Compound  System  Functional  Remark  Shortest O–Zr bond [Å]  Length of the longest oxygen–zirconium bond [Å]  d(O–B_ads) [Å]
hydroxyl-covered monoclinic ZrO2(-111) with a bridging OH density of 4.5 × 10¹⁴ cm⁻²  surface O atom (bonded to 3 Zr, and to B of the adsorbate; 0.9 Å below the adsorbate-free surface's top heavy atom) beside intact adsorbed BF3, adsorbed at an areal density of 0.75/nm²  r2SCAN+rVV10  a bond of the surface opens  2.24  2.39  1.43